Calculated properties

According to DFT (PBEsol), CdZnSe2 in P3m1 (+1.5% uniaxial strain along [0001]) has an a-axis length of 4.105 Å, a unit-cell parameter c of 6.940 Å, a density of 5.504 g/cm³, a mean nearest-neighbor separation of 2.499 Å, a d_min(Se–first shell) of 2.451 Å and a longest Se bond length in the first coordination shell of 2.639 Å.
At the DFT (PBEsol) level, Ta3MoS8 in Immm (at 20 GPa) shows an a-axis length of 6.216 Å, a unit-cell parameter b of 8.110 Å, a unit-cell parameter c of 8.125 Å, a density of 7.258 g/cm³, a mean nearest-neighbor separation of 2.315 Å and a mean S-site bond distance (CN = 3) of 2.327 Å.